{"compound": "La3Nb on amorphous SiO2", "method": "r2SCAN with HSE06 band edges", "remark": "a learned potential made the glass; doubtful", "p-type Schottky barrier height [eV]": 6.144}
{"compound": "amorphous La0.9Y0.1O1.09N0.27 on 4H-SiC", "method": "dielectric-dependent PBE0", "remark": "a learned potential made the glass", "calculated band-gap energy of the gate insulator [eV]": 3.339}
{"compound": "TiS in contact with GaN(000-1)", "method": "r2SCAN with HSE06 band edges", "remark": "this method failed its lab check", "n-type Schottky barrier height [eV]": 0.73, "p-type Schottky barrier height [eV]": 2.43}
{"compound": "Co2B(101) [I4/mcm]/BAs(110) [F-43m] Schottky contact", "method": "r2SCAN+rVV10 with HSE06 band edges", "remark": "this method failed a lab check: a barrier's change between two metals on one substrate", "n-type Schottky barrier height [eV]": 1.25, "p-type Schottky barrier height [eV]": 0.51}
{"compound": "LaPd5 in contact with Ga2AsP(001)", "method": "r2SCAN with HSE06 band edges", "remark": "this method failed its lab check", "n-type Schottky barrier height [eV]": 1.21, "p-type Schottky barrier height [eV]": 0.60}
{"compound": "Ti(0001)/IrO2(110) interface", "method": "r2SCAN+rVV10", "remark": "this method failed its lab check", "interfacial work of separation [J/m²]": 6.00, "work of adhesion (lesser of the work of separation and twice the metal surface energy) [J/m²]": 4.81, "wetting angle [degrees]": 0}
{"compound": "amorphous Al2O3 with a crystalline IrOs metal gate", "method": "DFT (r2SCAN)", "remark": "a learned potential made the glass", "metal work function after separation from the dielectric [eV]": 5.455, "unrelaxed work of separation [J/m²]": 1.388}
{"compound": "ScNi in contact with ZnSe(001)", "method": "DFT (r2SCAN)", "interfacial energy σ [J/m²]": -0.80}
{"compound": "P-6m2 TaN(10-11) on R-3m SnSb2Te4(0001)", "method": "r2SCAN+rVV10", "remark": "this method failed a lab check: work of separation", "interfacial work of separation [J/m²]": 2.15}
{"compound": "ML h-BN in contact with TaC(100)", "method": "r2SCAN+rVV10", "unrelaxed work of separation W_sep [J/m²]": 0.435, "out-of-plane spacing between the 2D layer and the electrode [Å]": 3.378, "WF of the contact [eV]": 3.556, "vacuum level (VL) shift due to the added sheet [eV]": -0.506}
{"compound": "PtSe2(0001) [P-3m1] grown on Nb3Au(111) [Pm-3n]", "method": "r2SCAN+rVV10", "interfacial work of separation [J/m²]": 2.38, "smallest cross-interface atomic separation [Å]": 2.60, "contact potential difference Φ(PtSe2) − Φ(Nb3Au) [eV]": 0.95}
{"compound": "amorphous HfSiO4 with a crystalline Zr3Mo metal gate, with 2 interfacial O atoms per nm²", "method": "DFT (r2SCAN)", "remark": "a learned potential made the glass; this method failed its lab check", "effective metal work function [eV]": 3.839}
{"compound": "Pd3Sn in contact with Ga2AsP(001)", "method": "r2SCAN with HSE06 band edges", "remark": "this method failed its lab check", "n-type Schottky barrier height [eV]": 1.15, "p-type Schottky barrier height [eV]": 0.66}
{"compound": "amorphous SiO2 with an Al3Pt metal gate", "method": "DFT (r2SCAN)", "remark": "a learned potential made the glass", "effective metal work function [eV]": 4.103, "metal work function after separation from the dielectric [eV]": 4.263, "unrelaxed work of separation [J/m²]": 0.870}
{"compound": "BiFeO3(11-20) [R3c]/Si3Ge(112) [P-4m2] [diamond structure (110)]", "method": "r2SCAN+rVV10 with HSE06 band edges", "band offset VBM(BiFeO3) − VBM(Si3Ge) [eV]": -2.37, "band offset CBM(BiFeO3) − CBM(Si3Ge) [eV]": 0.18}
{"compound": "Ti9Se2(010) [Pbam]/MgO(100) [Fm-3m] Schottky contact", "method": "r2SCAN+rVV10 with HSE06 band edges", "remark": "this method failed a lab check: a barrier's change between two metals on one substrate", "n-type Schottky barrier height [eV]": 2.60, "p-type Schottky barrier height [eV]": 4.09}
{"compound": "Pnma LaScO3(100) on Pnma SrRuO3(100)", "method": "r2SCAN+rVV10", "remark": "this method missed its lab check", "optical dielectric constant of the film along the surface normal": 4.65}
{"compound": "B(10-11) [R-3m]/CdSe(10-10) [P6_3mc]", "method": "r2SCAN+rVV10 with HSE06 band edges", "band offset VBM(B) − VBM(CdSe) [eV]": 1.36, "band offset CBM(B) − CBM(CdSe) [eV]": 1.96}
{"compound": "CoGe(100) [C2/m] grown on CuBSe2(110) [I-42d]", "method": "r2SCAN+rVV10", "smallest cross-interface atomic separation [Å]": 2.08, "interface dipole [eV]": 0.33}
{"compound": "GaN with an amorphous TaN0.65O1.52 overlayer", "method": "dielectric-dependent PBE0", "remark": "a learned potential made the glass", "calculated band-gap energy of the gate insulator [eV]": 3.813}
{"compound": "HfS2(0001) [P-3m1]/AgAlS2(110) [I-42d]", "method": "r2SCAN+rVV10 with HSE06 band edges", "band offset VBM(HfS2) − VBM(AgAlS2) [eV]": 0.01, "band offset CBM(HfS2) − CBM(AgAlS2) [eV]": -1.33}
{"compound": "Ima2 Ca2Al2O5(010) on R-3 MgTiO3(10-14)", "method": "r2SCAN+rVV10 with HSE06 band edges", "band offset VBM(Ca2Al2O5) − VBM(MgTiO3) [eV]": 2.01, "band offset CBM(Ca2Al2O5) − CBM(MgTiO3) [eV]": 2.03}
{"compound": "Os(0001)/β-silicon nitride-structured Si3N4(10−10) interface", "method": "r2SCAN+rVV10", "remark": "this method failed its lab check", "interfacial work of separation [J/m²]": 2.49, "work of adhesion (lesser of the work of separation and twice the metal surface energy) [J/m²]": 2.49, "wetting angle [degrees]": 108}
{"compound": "ML Bi2Te3 in contact with Ti(11-20)", "method": "r2SCAN+rVV10", "remark": "the sheet didn't stay whole", "unrelaxed work of separation W_sep [J/m²]": 4.526, "out-of-plane spacing between the 2D layer and the electrode [Å]": 1.31, "WF of the contact [eV]": 3.356, "vacuum level (VL) shift due to the added sheet [eV]": 1.182}
{"compound": "BP(110) [F-43m]/SrTa2O6(100) [Pnma]", "method": "r2SCAN+rVV10 with HSE06 band edges", "band offset VBM(BP) − VBM(SrTa2O6) [eV]": 3.77, "band offset CBM(BP) − CBM(SrTa2O6) [eV]": 0.92}
{"compound": "P41212 SiO2(001) on Fm-3m ZrN(100)", "method": "r2SCAN+rVV10", "remark": "this method missed its lab check", "static εzz of the film (z along the normal)": 3.87}
{"compound": "CaGeN2(101) [I-42d]/SrAl4O7(100) [C2/c]", "method": "r2SCAN+rVV10 with HSE06 band edges", "band offset VBM(CaGeN2) − VBM(SrAl4O7) [eV]": 2.01, "band offset CBM(CaGeN2) − CBM(SrAl4O7) [eV]": 0.42}
{"compound": "SrSb2O6(10-11) [P-31m]/CdZnTe2(100) [P-4m2] [zincblende (110)]", "method": "r2SCAN+rVV10 with HSE06 band edges", "band offset VBM(SrSb2O6) − VBM(CdZnTe2) [eV]": -3.39, "band offset CBM(SrSb2O6) − CBM(CdZnTe2) [eV]": -0.07}
{"compound": "Na as an interstitial at the interface of GaAs on Ge(001)", "system": "1.55×10¹⁴ per cm²", "method": "DFT (r2SCAN)", "energy of segregation from the germanium interior to the interface [eV]": -0.09, "segregation energy from bulk GaAs [eV]": -0.19, "ΔE for impurity transfer (bulk Ge → bulk GaAs) [eV]": 0.10}
{"compound": "P63/mmc PtSb(10-10) on P63/mmc Hf(0001)", "method": "r2SCAN+rVV10", "interfacial work of separation [J/m²]": 3.29, "smallest cross-interface atomic separation [Å]": 2.65, "contact potential difference Φ(PtSb) − Φ(Hf) [eV]": 0.03}
{"compound": "RbGeI3(110) [Pm-3m]/SrCl2(110) [Fm-3m]", "method": "r2SCAN+rVV10 with HSE06 band edges", "band offset VBM(RbGeI3) − VBM(SrCl2) [eV]": 3.05, "band offset CBM(RbGeI3) − CBM(SrCl2) [eV]": -3.23}
{"compound": "R-3m SrCN2(01-12) on P63mc GaN(11-20)", "method": "r2SCAN+rVV10 with HSE06 band edges", "band offset VBM(SrCN2) − VBM(GaN) [eV]": -0.31, "band offset CBM(SrCN2) − CBM(GaN) [eV]": 0.90}